{"formula": "monoclinic Ba2 Ca1 Cd1 Se8 Ti2", "sg": "Pm", "xc": "r2SCAN", "remark": "doubtful: the cell and its end members may not have kept one structure", "energy of mixing from BaCdTiSe4 and BaCaTiSe4 in the P21/m structure [meV/atom]": 18.78}